compound, case, theory, remark, result
"NH2/NH3-terminated AlN(0001), with NH2 on 3/4 and NH3 on 1/4 of the topmost Al atoms", "reaction N-H* + MoO2Br2 → N-MoO2Br* + HBr, 1.00 nm² cell", r2SCAN+rVV10, the polar slab has an unscreened field, length of the new Mo-N bond in the product 1.89 Å
"Si(100)-(2×1) with NH2-Si-Si-H dimers, all oriented the same way along the row", "reaction N-H* + MoO2Cl2 → N-MoO2Cl* + HCl (first ligand exchange), 1.18 nm² cell", r2SCAN+rVV10, -, Mo-N bond length of the newly formed bond in the product 1.91 Å
"amorphous Si2N2O surface terminated with 1.7 NH2, 3.4 OH and 3.4 NH groups per nm²", "reaction N-H* + MoF6 → N-MoF5* + HF, 1.18 nm² cell", r2SCAN+rVV10, its edge-sharing tetrahedra may be unusually reactive; one patch of a glass that a learned potential made; other bonds change too; the slab has a lower form, length of the new Mo-N bond in the product 1.90 Å